Ru(0001), with a quarter layer of O in hcp hollows (2×2) versus amorphous HfO2 with 6.7 OH per nm², initial uptake of tetrakis(tert-butoxo)hafnium with no inhibitor, precursor at 10 Pa | transition-state theory on rev-vdW-DF2//r²SCAN+rVV10 (no better than guessing on published processes) (remark: this method missed its lab check on sticking probabilities; first steps on ideal surfaces, not a film's selectivity; one patch of a glass that a learned potential made; the limits are for a further step that takes 1 s or no time; this approach missed its lab check on selectivity; uptake on O-covered Ru may be too high) | lower bound on log10[r(O/Ru)/r(HfO2)] at 350 °C: -2.2 | upper bound of the common logarithm of the ratio of the uptake rate on O-covered Ru to that on HfO2 at 350 °C: -0.6